Calculated properties

formula; symmetry; functional; Fermi-level density of states [per eV per atom]
SrCa7Mn7TiO23; No. 1; r2SCAN+U; 0.080
LaPtAg2; No. 63; r2SCAN meta-GGA; 0.37